First-principles data

formula; space group; functional; E_f [eV per atom]
Hf3WFe8; P3m1, #156; PBE; -0.22